Relaxed structures from a DFT study of interstitial Be at the Ga core of the 30° Shockley partial in GaAs (F-43m)

They can include metastable forms and reference structures, such as a clean host or a free molecule. Learned potentials proposed many of the starting structures, and made any amorphous part.

The defect in the perfect supercell (As288BeGa288, charge +1, net moment 1 μB), relaxed in r2SCAN:
577
Lattice="20.8284 -19.6372 0 20.8284 19.6372 0 0 0 16.0337" pbc="T T T"
As 20.831 -17.18 0
Ga 23.146 -16.364 0
As 16.203 -13.902 0.001
As 23.145 -13.909 0
Ga 18.518 -13.087 0
Ga 25.459 -13.093 0
As 11.572 -10.634 0
As 18.518 -10.634 0
As 25.46 -10.637 -0.001
Ga 13.887 -9.817 0
Ga 20.832 -9.817 -0.001
Ga 27.773 -9.822 0
As 13.887 -7.364 0
As 20.834 -7.363 -0.001
Ga 9.257 -6.548 0
Ga 16.202 -6.548 0
Ga 23.147 -6.544 -0.001
Ga 30.102 -6.545 0.028
As 9.256 -4.094 0
As 16.201 -4.094 0
As 23.144 -4.09 -0.001
As 30.084 -4.089 -0.001
As 37.028 -4.089 0.001
Ga 4.629 -3.275 0
Ga 11.571 -3.279 0
Ga 18.515 -3.276 0
Ga 25.454 -3.268 0.001
As 4.627 -0.821 0
As 11.571 -0.825 0
As 18.515 -0.821 0
As 25.456 -0.815 0
As 32.39 -0.762 0.016
As 39.345 -0.814 0
Ga 0.005 0.003 0.001
Ga 6.942 -0.008 0
Ga 13.886 -0.011 0
Ga 20.827 -0.002 0
Ga 27.767 0.006 0.002
Ga 34.719 0.023 0.009
As 6.939 2.446 0
As 13.886 2.443 0.001
As 20.828 2.453 0
As 27.77 2.459 0
As 34.716 2.472 0.002
Ga 9.252 3.255 -0.001
Ga 16.201 3.256 0.004
Ga 23.141 3.273 0
Ga 30.081 3.285 0.002
Ga 37.033 3.284 0.002
As 9.246 5.71 0
As 16.204 5.711 0.009
As 23.142 5.727 0
As 30.084 5.736 0
Ga 11.564 6.492 0.01
Ga 18.517 6.535 0.001
Ga 25.456 6.547 0
Ga 32.399 6.551 0
As 11.553 8.952 0.031
As 18.522 8.991 0.008
As 25.456 9.001 0
Ga 20.835 9.815 0.002
Ga 27.77 9.82 0
As 20.829 12.27 0.003
As 27.769 12.273 0
Ga 23.145 13.091 0.001
As 23.142 15.545 0
Ga 18.523 16.369 0
Ga 32.361 -3.197 0.066
Ga 19.674 -16.362 2.004
As 19.674 -13.908 2.004
As 26.611 -13.916 2.005
Ga 15.045 -13.086 2.005
Ga 21.988 -13.091 2.004
As 15.045 -10.634 2.004
As 21.988 -10.637 2.003
As 28.916 -10.648 2.008
Ga 10.414 -9.817 2.005
Ga 17.359 -9.818 2.004
Ga 24.301 -9.819 2.003
As 10.414 -7.364 2.005
As 17.36 -7.364 2.004
As 24.309 -7.364 2
As 31.232 -7.386 2.022
Ga 12.729 -6.548 2.005
Ga 19.674 -6.546 2.003
Ga 26.623 -6.543 2.001
Ga 33.523 -6.545 2.007
As 5.784 -4.092 2.004
As 12.729 -4.095 2.004
As 19.673 -4.092 2.004
As 26.613 -4.089 2.004
As 33.558 -4.089 2.006
Ga 8.1 -3.277 2.004
Ga 15.044 -3.279 2.004
Ga 21.985 -3.272 2.004
Ga 28.921 -3.268 2.01
Ga 35.873 -3.264 2.008
As 1.157 -0.818 2.005
As 8.099 -0.823 2.004
As 15.044 -0.825 2.005
As 21.985 -0.819 2.004
As 28.927 -0.813 2.005
As 35.872 -0.812 2.006
Ga 3.473 -0.002 2.004
Ga 10.414 -0.008 2.004
Ga 17.358 -0.008 2.006
Ga 24.297 0.002 2.005
Ga 31.23 0.033 2.022
Ga 38.19 0.006 2.005
As 10.414 2.446 2.004
As 17.359 2.447 2.008
As 3.471 2.452 2.005
As 24.299 2.456 2.005
As 31.238 2.478 2.011
As 38.187 2.459 2.004
Ga 5.785 3.267 2.005
Ga 12.73 3.254 2.007
Ga 19.671 3.268 2.005
Ga 26.611 3.276 2.005
Ga 33.557 3.285 2.008
As 12.733 5.709 2.012
As 19.672 5.723 2.007
As 26.613 5.73 2.005
As 33.557 5.736 2.005
Ga 8.096 6.533 2.007
Ga 15.042 6.539 2.005
Ga 21.986 6.544 2.005
Ga 28.926 6.551 2.005
As 15.039 9.002 2.001
As 21.987 8.999 2.007
As 28.927 9.004 2.005
Ga 10.397 9.793 2.028
Ga 17.355 9.815 2.003
Ga 24.301 9.818 2.005
As 17.338 12.273 1.996
As 24.298 12.273 2.006
Ga 19.662 13.094 1.998
Ga 26.613 13.092 2.005
As 19.67 15.548 2.005
Ga 21.988 16.365 2.004
As 20.829 -17.182 4.008
Ga 23.143 -16.366 4.008
As 16.201 -13.907 4.008
As 23.142 -13.911 4.008
Ga 18.516 -13.09 4.008
Ga 25.455 -13.095 4.009
As 11.572 -10.633 4.009
As 18.516 -10.637 4.008
As 25.453 -10.64 4.009
Ga 13.887 -9.817 4.009
Ga 20.83 -9.819 4.007
Ga 27.763 -9.823 4.012
As 13.888 -7.364 4.009
As 20.833 -7.365 4.006
As 27.767 -7.368 4.01
Ga 9.256 -6.547 4.009
Ga 16.203 -6.548 4.008
Ga 23.147 -6.546 4.005
Ga 30.073 -6.543 4.021
As 9.256 -4.093 4.008
As 16.202 -4.095 4.008
As 23.143 -4.092 4.008
As 30.083 -4.09 4.009
As 37.028 -4.087 4.009
Ga 4.628 -3.274 4.008
Ga 11.572 -3.278 4.008
Ga 18.515 -3.277 4.009
Ga 25.454 -3.271 4.009
Ga 32.394 -3.267 4.014
As 4.628 -0.82 4.008
As 11.572 -0.824 4.008
As 18.515 -0.823 4.009
As 25.455 -0.817 4.008
As 32.398 -0.813 4.008
As 39.343 -0.815 4.009
Ga 0.002 0.002 4.008
Ga 6.943 -0.005 4.008
Ga 13.887 -0.011 4.009
Ga 20.828 -0.002 4.009
Ga 27.766 0.004 4.01
Ga 34.713 0.007 4.01
As 6.942 2.45 4.008
As 13.888 2.444 4.011
As 20.828 2.453 4.01
As 27.769 2.458 4.009
As 34.714 2.46 4.008
Ga 9.256 3.263 4.008
Ga 16.199 3.267 4.008
Ga 23.141 3.273 4.009
Ga 30.079 3.287 4.015
Ga 37.03 3.277 4.008
As 9.255 5.719 4.009
As 16.198 5.725 4.009
As 23.141 5.728 4.009
As 30.083 5.737 4.011
Ga 11.569 6.531 4.011
Ga 18.512 6.544 4.008
Ga 25.455 6.547 4.009
Ga 32.399 6.551 4.01
As 11.573 8.988 4.017
As 18.51 9.001 4.008
As 25.456 9.001 4.009
Ga 13.883 9.815 4.008
Ga 20.826 9.819 4.008
Ga 27.77 9.822 4.008
As 13.882 12.273 3.998
As 20.817 12.274 4.005
As 27.768 12.275 4.009
Ga 16.195 13.097 4.007
Ga 23.136 13.092 4.006
As 23.14 15.546 4.008
Ga 18.516 16.369 4.009
Ga 19.673 -16.363 6.012
As 19.672 -13.909 6.012
As 26.613 -13.914 6.012
Ga 15.044 -13.089 6.012
Ga 21.986 -13.093 6.012
As 15.045 -10.636 6.012
As 21.984 -10.638 6.012
As 28.925 -10.643 6.012
Ga 10.414 -9.816 6.012
Ga 17.359 -9.819 6.012
Ga 24.296 -9.82 6.012
As 10.414 -7.363 6.012
As 17.362 -7.366 6.012
As 24.298 -7.366 6.012
As 31.242 -7.37 6.013
Ga 12.73 -6.547 6.012
Ga 19.676 -6.548 6.012
Ga 26.607 -6.545 6.012
Ga 33.55 -6.542 6.013
As 5.784 -4.092 6.012
As 12.729 -4.094 6.012
As 19.673 -4.094 6.012
As 26.612 -4.091 6.012
As 33.557 -4.088 6.013
Ga 8.099 -3.276 6.012
Ga 15.045 -3.279 6.012
Ga 21.985 -3.274 6.012
Ga 28.922 -3.268 6.012
Ga 35.87 -3.265 6.012
As 1.157 -0.818 6.012
As 8.099 -0.822 6.012
As 15.045 -0.826 6.012
As 21.985 -0.82 6.012
As 28.927 -0.815 6.012
As 35.871 -0.813 6.012
Ga 3.472 -0.001 6.012
Ga 10.414 -0.007 6.012
Ga 17.357 -0.004 6.012
Ga 24.297 0.001 6.012
Ga 31.239 0.006 6.013
Ga 38.187 0.005 6.012
As 10.414 2.448 6.012
As 3.471 2.453 6.012
As 17.357 2.452 6.012
As 24.298 2.455 6.012
As 31.241 2.46 6.012
As 38.186 2.457 6.012
Ga 5.785 3.268 6.012
Ga 12.728 3.261 6.012
Ga 19.67 3.272 6.012
Ga 26.61 3.276 6.012
Ga 33.556 3.278 6.012
As 12.729 5.717 6.012
As 19.669 5.728 6.012
As 26.613 5.73 6.012
As 33.557 5.731 6.012
Ga 8.097 6.538 6.012
Ga 15.04 6.542 6.012
Ga 21.983 6.546 6.012
Ga 28.924 6.555 6.012
As 15.04 9 6.012
As 21.982 9.002 6.012
As 28.927 9.007 6.012
Ga 10.408 9.811 6.012
Ga 17.354 9.818 6.012
Ga 24.297 9.819 6.012
As 17.349 12.274 6.012
As 24.291 12.274 6.012
Ga 19.666 13.093 6.012
Ga 26.609 13.091 6.012
As 19.669 15.547 6.012
Ga 21.985 16.365 6.012
As 20.829 -17.182 8.016
Ga 23.143 -16.366 8.016
As 16.201 -13.907 8.017
As 23.142 -13.911 8.016
Ga 18.516 -13.09 8.017
Ga 25.455 -13.096 8.016
As 11.572 -10.633 8.016
As 18.516 -10.637 8.017
As 25.453 -10.64 8.015
Ga 13.887 -9.817 8.016
Ga 20.83 -9.819 8.017
Ga 27.763 -9.823 8.012
As 13.888 -7.364 8.016
As 20.833 -7.365 8.018
As 27.767 -7.368 8.015
Ga 9.256 -6.547 8.016
Ga 16.203 -6.548 8.016
Ga 23.147 -6.546 8.02
Ga 30.073 -6.543 8.004
As 9.256 -4.093 8.016
As 16.202 -4.095 8.017
As 23.143 -4.092 8.017
As 30.083 -4.091 8.015
As 37.028 -4.088 8.016
Ga 4.628 -3.274 8.017
Ga 11.572 -3.278 8.016
Ga 18.515 -3.277 8.016
Ga 25.454 -3.271 8.016
Ga 32.394 -3.267 8.011
As 4.628 -0.82 8.016
As 11.572 -0.824 8.016
As 18.515 -0.822 8.015
As 25.455 -0.817 8.017
As 32.398 -0.813 8.016
As 39.343 -0.815 8.016
Ga 0.002 0.002 8.016
Ga 6.943 -0.005 8.016
Ga 13.887 -0.011 8.015
Ga 20.828 -0.002 8.016
Ga 27.766 0.004 8.015
Ga 34.713 0.007 8.015
As 6.942 2.45 8.016
As 13.888 2.444 8.014
As 20.828 2.453 8.015
As 27.769 2.458 8.016
As 34.714 2.46 8.016
Ga 9.256 3.263 8.016
Ga 16.199 3.267 8.016
Ga 23.141 3.273 8.016
Ga 30.079 3.287 8.01
Ga 37.03 3.277 8.016
As 9.255 5.719 8.015
As 16.198 5.725 8.016
As 23.141 5.728 8.015
As 30.083 5.737 8.014
Ga 11.569 6.531 8.014
Ga 18.512 6.544 8.017
Ga 25.455 6.547 8.016
Ga 32.399 6.551 8.015
As 11.573 8.988 8.008
As 18.51 9.001 8.017
As 25.456 9.001 8.015
Ga 13.882 9.815 8.016
Ga 20.826 9.819 8.017
Ga 27.77 9.822 8.016
As 13.882 12.273 8.027
As 20.817 12.274 8.02
As 27.768 12.275 8.016
Ga 16.195 13.097 8.018
Ga 23.136 13.092 8.018
As 23.14 15.546 8.016
Ga 18.516 16.369 8.016
Ga 19.674 -16.362 10.021
As 19.674 -13.908 10.021
As 26.611 -13.916 10.02
Ga 15.045 -13.086 10.02
Ga 21.988 -13.091 10.021
As 15.045 -10.634 10.021
As 21.988 -10.637 10.021
As 28.916 -10.648 10.017
Ga 10.414 -9.817 10.02
Ga 17.359 -9.818 10.021
Ga 24.301 -9.819 10.021
As 10.414 -7.364 10.02
As 17.36 -7.364 10.021
As 24.309 -7.364 10.025
As 31.232 -7.386 10.003
Ga 12.729 -6.548 10.02
Ga 19.674 -6.546 10.021
Ga 26.623 -6.543 10.024
Ga 33.523 -6.546 10.018
As 5.784 -4.092 10.021
As 12.729 -4.095 10.02
As 19.673 -4.092 10.021
As 26.613 -4.09 10.021
As 33.558 -4.089 10.019
Ga 8.1 -3.277 10.021
Ga 15.044 -3.279 10.021
Ga 21.985 -3.272 10.021
Ga 28.921 -3.268 10.015
Ga 35.873 -3.264 10.017
As 1.157 -0.818 10.02
As 8.099 -0.823 10.021
As 15.044 -0.825 10.02
As 21.985 -0.819 10.021
As 28.927 -0.813 10.02
As 35.872 -0.812 10.019
Ga 3.473 -0.002 10.02
Ga 10.414 -0.008 10.02
Ga 17.358 -0.008 10.019
Ga 24.297 0.002 10.02
Ga 31.23 0.033 10.002
Ga 38.19 0.006 10.02
As 10.414 2.446 10.02
As 17.359 2.447 10.017
As 3.471 2.452 10.02
As 24.299 2.456 10.02
As 31.238 2.478 10.014
As 38.187 2.459 10.021
Ga 5.785 3.267 10.02
Ga 12.73 3.254 10.018
Ga 19.671 3.268 10.019
Ga 26.611 3.276 10.02
Ga 33.557 3.285 10.017
As 12.733 5.709 10.012
As 19.672 5.723 10.018
As 26.613 5.73 10.02
As 33.557 5.736 10.02
Ga 8.096 6.533 10.018
Ga 15.042 6.539 10.02
Ga 21.986 6.544 10.02
Ga 28.926 6.551 10.02
As 15.04 9.002 10.023
As 21.987 8.999 10.018
As 28.927 9.004 10.02
Ga 10.397 9.793 9.997
Ga 17.355 9.815 10.022
Ga 24.301 9.818 10.02
As 17.338 12.273 10.029
As 24.298 12.273 10.019
Ga 19.662 13.094 10.027
Ga 26.613 13.092 10.02
As 19.67 15.548 10.02
Ga 21.988 16.365 10.021
As 20.831 -17.18 12.025
Ga 23.146 -16.364 12.024
As 16.203 -13.902 12.024
As 23.145 -13.909 12.025
Ga 18.518 -13.087 12.025
Ga 25.459 -13.093 12.024
As 11.572 -10.634 12.025
As 18.518 -10.634 12.025
As 25.46 -10.637 12.025
Ga 13.887 -9.817 12.025
Ga 20.832 -9.817 12.025
Ga 27.773 -9.822 12.025
As 13.887 -7.364 12.025
As 20.834 -7.363 12.025
As 27.789 -7.365 12.034
Ga 9.257 -6.548 12.025
Ga 16.202 -6.548 12.025
Ga 23.147 -6.544 12.026
Ga 30.103 -6.545 11.997
As 9.256 -4.094 12.025
As 16.201 -4.094 12.025
As 23.144 -4.09 12.025
As 30.084 -4.089 12.025
As 37.028 -4.089 12.024
Ga 4.629 -3.275 12.025
Ga 11.571 -3.279 12.025
Ga 18.515 -3.276 12.025
Ga 25.454 -3.268 12.024
Ga 32.361 -3.197 11.959
As 4.627 -0.822 12.025
As 11.571 -0.825 12.024
As 18.515 -0.821 12.025
As 25.456 -0.815 12.025
As 32.39 -0.762 12.009
As 39.345 -0.814 12.025
Ga 0.005 0.003 12.024
Ga 6.942 -0.008 12.025
Ga 13.886 -0.011 12.025
Ga 20.827 -0.002 12.025
Ga 27.767 0.006 12.023
Ga 34.719 0.023 12.016
As 6.939 2.446 12.025
As 13.886 2.443 12.024
As 20.828 2.453 12.024
As 27.77 2.459 12.025
As 34.716 2.472 12.023
Ga 9.252 3.255 12.025
Ga 16.201 3.256 12.021
Ga 23.141 3.273 12.025
Ga 30.081 3.285 12.023
Ga 37.033 3.284 12.023
As 9.246 5.71 12.024
As 16.204 5.711 12.016
As 23.142 5.727 12.024
As 30.084 5.736 12.024
Ga 11.564 6.492 12.015
Ga 18.518 6.535 12.023
Ga 25.456 6.547 12.025
Ga 32.399 6.551 12.024
As 11.553 8.952 11.995
As 18.522 8.991 12.017
As 25.456 9.001 12.024
Ga 20.835 9.815 12.023
Ga 27.77 9.82 12.024
As 20.829 12.27 12.022
As 27.769 12.273 12.024
Ga 23.145 13.091 12.024
As 23.142 15.545 12.025
Ga 18.523 16.369 12.024
Ga 13.864 9.754 12.059
As 13.855 12.274 12.075
Ga 16.214 13.091 12.054
Ga 19.683 -16.352 14.029
As 19.678 -13.901 14.029
As 26.615 -13.912 14.029
Ga 15.045 -13.086 14.029
Ga 21.991 -13.087 14.029
As 15.045 -10.634 14.029
As 21.991 -10.633 14.029
As 28.933 -10.636 14.029
Ga 10.414 -9.817 14.029
Ga 17.36 -9.817 14.029
Ga 24.303 -9.817 14.029
As 10.414 -7.364 14.029
As 17.36 -7.364 14.029
As 24.308 -7.363 14.029
As 31.301 -7.363 14.03
Ga 12.729 -6.548 14.029
Ga 19.674 -6.546 14.029
Ga 26.619 -6.54 14.029
Ga 33.556 -6.138 14.03
As 5.784 -4.093 14.029
As 12.729 -4.095 14.029
As 19.673 -4.092 14.029
As 26.614 -4.088 14.029
As 33.556 -3.797 14.029
Ga 8.1 -3.278 14.029
Ga 15.043 -3.279 14.029
Ga 21.985 -3.272 14.029
Ga 28.922 -3.264 14.029
Ga 35.948 -3.197 14.029
As 1.158 -0.818 14.029
As 8.099 -0.824 14.029
As 15.044 -0.825 14.029
As 21.985 -0.818 14.029
As 28.926 -0.812 14.029
As 35.89 -0.761 14.029
Ga 3.473 -0.001 14.029
Ga 10.414 -0.011 14.029
Ga 17.357 -0.006 14.029
Ga 24.297 0.003 14.029
Ga 31.231 0.023 14.029
Ga 38.209 0.032 14.029
As 10.412 2.443 14.029
As 17.357 2.449 14.029
As 3.472 2.454 14.029
As 24.299 2.456 14.029
As 31.24 2.472 14.029
As 38.196 2.478 14.029
Ga 5.786 3.268 14.029
Ga 12.728 3.253 14.029
Ga 19.671 3.267 14.029
Ga 26.611 3.276 14.029
Ga 33.557 3.284 14.029
As 12.728 5.709 14.029
As 19.672 5.723 14.029
As 26.613 5.73 14.029
As 33.557 5.735 14.029
Ga 8.099 6.539 14.029
Ga 15.053 6.494 14.029
Ga 21.986 6.543 14.029
Ga 28.926 6.551 14.029
As 15.077 8.954 14.029
As 21.986 8.998 14.029
As 28.927 9.004 14.029
Ga 10.456 9.755 14.03
Ga 17.386 9.794 14.029
Ga 24.301 9.818 14.029
Be 12.726 11.259 14.03
As 17.378 12.253 14.029
As 24.298 12.272 14.029
Ga 19.691 13.094 14.029
Ga 26.614 13.09 14.029
As 19.673 15.546 14.029
Ga 21.99 16.366 14.029
As 27.789 -7.365 16.025
Ga 13.863 9.755 15.997
As 13.855 12.275 15.984
Ga 16.215 13.092 16.004
